DFT results

## LiC (Immm), -0.75% biaxial strain in the (100) plane
DFT (PBE) results
d_max from Li to its first coordination shell: 2.545 angstrom
lattice strain Δd/d0 of the (100) planes: 0.240 %

## monoclinic LiAgFeTe2 (C2/m, #12), at a pressure of 1.5 GPa
DFT (PBEsol) results
remark: not the ground state
d_max from Li to its first coordination shell: 2.662 angstrom
change in cell volume: -3.648 %

## beta-Li3PO4, under uniaxial strain of +2.4% in the [001] direction
DFT (PBE) results
d_max from Li to its first coordination shell: 2.048 angstrom
strain averaged over the two transverse directions: -0.460 %

## RbLiF2 (C2/c), +1.6% uniaxial strain along [100]
DFT (PBEsol) results
d_max from Li to its first coordination shell: 1.879 angstrom
strain averaged over the two transverse directions: -0.414 %

## monoclinic ordered Na0.5Li0.5NiO2 (C2/m, #12), biaxially strained by -1% in the (001) plane
DFT (PBE) results
d_max from Li to its first coordination shell: 2.257 angstrom
lattice strain Δd/d0 of the (001) planes: 0.973 %

## monoclinic LiNbO3 (P2_1/c, #14), under uniaxial strain of +1.5% in the [010] direction
DFT (PBEsol) results
d_max from Li to its first coordination shell: 2.245 angstrom
strain averaged over the two transverse directions: -0.595 %

## orthorhombic Li2MnF4 (Cmmm, #65), biaxially strained by -1% in the (001) plane
DFT (PBEsol) results
d_max from Li to its first coordination shell: 1.920 angstrom
lattice strain Δd/d0 of the (001) planes: 0.939 %

## triclinic Li4H4SeSO10 (P1, #1)
DFT (PBEsol) results
d_max from Li to its first coordination shell: 1.990 angstrom

## Li5PS4Cl2 (Amm2), +1.5% uniaxial strain along [010]
r2SCAN meta-GGA results
d_max from Li to its first coordination shell: 2.701 angstrom

## monoclinic LiCoF4 (P2_1/c, #14), under uniaxial strain of -1% in the [100] direction
DFT (PBE) results
remark: not the ground state
d_max from Li to its first coordination shell: 2.110 angstrom
strain averaged over the two transverse directions: 0.289 %

## orthorhombic Li4AlTaO6 (Amm2, #38), biaxially strained by +3% in the (100) plane
DFT (PBEsol) results
d_max from Li to its first coordination shell: 2.205 angstrom
lattice strain Δd/d0 of the (100) planes: -1.500 %

## NaLi3H4 (Pmmm), +0.75% biaxial strain in the (100) plane
DFT (PBE) results
d_max from Li to its first coordination shell: 2.205 angstrom
lattice strain Δd/d0 of the (100) planes: -0.136 %

## monoclinic LiCu4BiO4 (C2, #5), biaxially strained by -0.5% in the (001) plane
DFT (PBEsol) results
d_max from Li to its first coordination shell: 2.066 angstrom
lattice strain Δd/d0 of the (001) planes: 0.443 %

## NaLiVO2 (Cm), -0.75% uniaxial strain along [010]
DFT (PBE) results
d_max from Li to its first coordination shell: 1.987 angstrom
strain averaged over the two transverse directions: 0.106 %

## monoclinic Li2NiTiS4 (P2/m, #10), under uniaxial strain of +2% in the [001] direction
DFT (PBEsol) results
d_max from Li to its first coordination shell: 2.962 angstrom
strain averaged over the two transverse directions: -0.439 %

## monoclinic Cs4LiAgV2O8 (Cm, #8), under uniaxial strain of +1.5% in the [100] direction
DFT (PBEsol) results
d_max from Li to its first coordination shell: 2.056 angstrom
strain averaged over the two transverse directions: -0.471 %

## orthorhombic LiSbS2 (Pmmm, #47), at a pressure of 4 GPa
DFT (PBEsol) results
d_max from Li to its first coordination shell: 2.327 angstrom
change in cell volume: -7.686 %

## orthorhombic LiTaO3 (Cmcm, #63), biaxially strained by -2% in the (100) plane
DFT (PBEsol) results
d_max from Li to its first coordination shell: 2.087 angstrom
lattice strain Δd/d0 of the (100) planes: 1.719 %